DFT results

According to PBE+U, Li5CrFe4O10 in R-3m has a largest spin moment on one atom of 4.280 μB.